{"formula": "hexagonal ZnS(10-10) [4H polytype] on InNbO4(11-1)", "xc": "r2SCAN+rVV10", "work of separation [J/m²]": 0.79, "shortest distance across [Å]": 1.94, "interface dipole [eV]": 0.35}